DFT results

PBEsol predicts that NbNiNO (space group P4/nmm) has a formation energy of -0.8 eV/atom. GAM predicts that Sr₂IrPt₃Al₄ (space group No. 115) has a formation energy of -0.4 eV/atom. LDA predicts that TiVB₆ (space group No. 8) (remark: doubtful: it includes the strain energy of another functional's geometry) has a formation energy of -0.6 eV/atom. SOGGA gives SrZnIn (space group C2/m) (on the lattice of CaZnIn) a density of states within about 0.2 eV of the Fermi level of 0.464 states/eV per atom. PBEsol predicts that Mg₄Hg₂STe₅ (space group No. 156) has a volume of 25 Å³/atom. HSE06+D3 gives C₂H₁₀N₂O₅ (space group No. 18) a longest distance from H to its first shell of neighbours of 1.035 Å. HISS predicts that K₅AgO₂Te (space group No. 123) has a volume of 30 Å³/atom. r2SCAN predicts that In₃PAsSb (space group No. 6) (-2.4% uniaxial deformation along [100]) has an onset of strong absorption (10 per μm) of 1.757 eV, a reflectance at 589 nm of 38.28 %, a refractive index at 589 nm of 3.986, a refractive index at 193 nm of 1.066 and an extinction coefficient at 193 nm of 2.354. revM11 gives MgCdTe2 (space group Amm2) (+3% uniaxial strain along [010], other dimensions held) a calculated smallest direct gap of 6.166 eV and a median energy of the optical transitions of 9.727 eV. PBEsol predicts that SrMnNiGe2 (space group F222) (F222 order) (remark: doubtful) has a net magnetic moment of 0.2 μB/atom. rev-vdW-DF2 gives B₂PN (space group No. 6) (remark: doubtful) a mean electron effective mass of 0.55 m_e. r2SCAN predicts that MnCo₃Pt₂Ni₂ (space group No. 115) (under an applied pressure of 12 GPa) has a net magnetic moment of 1.4 μB/atom.